* TiN(100) (clean surface), WCl5 adsorbed on a full inhibitor layer of acetylacetone (enol) (bound by Hacac → C5H7O2* + ½ H2; 3.4 per nm²), lateral cell area 1.78 nm², under 10 Pa of gas: transition-state theory on rev-vdW-DF2//r2SCAN+rVV10 (remark: not checked against measurements; each molecule is taken to wait as the bound ion; the adsorbed precursor is ionized, so this holds only at about one per cell; with estimated vibrations) log10 of the equilibrium site occupancy (fraction of sites) by the intact molecule at 400 °C, neglecting reactions -3.5
* bare Ru(0001), tricarbonyl(cycloheptatriene)molybdenum adsorbed, 1.01 nm² cell, gas at 10 Pa: transition-state theory on rev-vdW-DF2//r2SCAN+rVV10 (remark: this method missed its lab check on desorption; the adsorbed molecule has a nearly broken bond) log10 of the equilibrium site occupancy (fraction of sites) by the intact molecule at 250 °C, neglecting reactions 0.0
* hydroxylated m-ZrO2(-111) with 4.5 × 10¹⁴ bridging OH/cm², MoCl5 adsorbed on a full inhibitor layer of acetic acid (bound by AcOH + OH* → C2H3O2* + H2O; 4.5 per nm²), less one molecule per cell,, lateral cell area 1.33 nm², under 10 Pa of gas: transition-state theory on HSE06-D3(BJ)//r2SCAN+rVV10 (remark: not checked against measurements; with estimated vibrations) log10 of the equilibrium site occupancy (fraction of sites) by the intact molecule at 400 °C, neglecting reactions -5.6
* bare W(110), bis(ethylbenzene)molybdenum adsorbed on a full inhibitor layer of acetic acid (bound by AcOH → C2H3O2* + ½ H2; 7.4 per nm²), less one molecule per cell,, 1.48 nm² cell, gas at 10 Pa: transition-state theory on optB88-vdW//r2SCAN+rVV10 (remark: not checked against measurements; with estimated vibrations) log10 of the equilibrium site occupancy (fraction of sites) by the intact molecule at 250 °C, neglecting reactions -7.7
* clean molybdenum (110) surface, MoO2Cl2 adsorbed on a full inhibitor layer of butylphosphonic acid (bound by BuPO3H2 → PC4H10O3* + ½ H2; 5.9 per nm²), lateral cell area 1.54 nm², under 10 Pa of gas: transition-state theory on r2SCAN+rVV10 (remark: not checked against measurements; the adsorbed precursor is ionized, so this holds only at about one per cell; with estimated vibrations) log10 of the equilibrium site occupancy (fraction of sites) by the intact molecule at 400 °C, neglecting reactions -7.7
* amorphous SiO2 with 4.1 OH/nm², MoO2Cl2 adsorbed on a full inhibitor layer of butanoic acid (bound by nPrCOOH + OH* → C4H7O2* + H2O; 3.4 per nm²), lateral cell area 1.45 nm², under 10 Pa of gas: transition-state theory on rev-vdW-DF2//r2SCAN+rVV10 (remark: not checked against measurements; one patch of a glass that a learned potential made; the slab has a lower form; with estimated vibrations) log10 of the equilibrium site occupancy (fraction of sites) by the intact molecule at 400 °C, neglecting reactions -9.2
* amorphous Al2O3 with 7.2 OH per nm², tricarbonyl(cycloheptatriene)molybdenum adsorbed on a full inhibitor layer of (dimethylamino)trimethylsilane (bound by SiMe3(NMe2) + H* → SiC3H9* + C2H7N; 2.7 per nm²), 1.11 nm² cell, gas at 10 Pa: transition-state theory on optB88-vdW//r2SCAN+rVV10 (remark: not checked against measurements; one patch of a glass that a learned potential made; the slab has a lower form; with estimated vibrations) log10 of the equilibrium site occupancy (fraction of sites) by the intact molecule at 250 °C, neglecting reactions -5.1
* amorphous Si3N4 film surface with NH2 and NH site densities of 4.3 and 4.3 nm⁻², respectively, H2O adsorbed on a full inhibitor layer of benzotriazole (bound by benzotriazole + NH2* → C6H4N3* + NH3; 3.4 per nm²), lateral cell area 1.16 nm², under 10 Pa of gas: transition-state theory on optB88-vdW//r2SCAN+rVV10 (remark: r2SCAN+rVV10 missed its lab check on layers' densities and losses; one patch of a glass that a learned potential made; the slab has a lower form) log10 of the equilibrium site occupancy (fraction of sites) by the intact molecule at 250 °C, neglecting reactions -5.8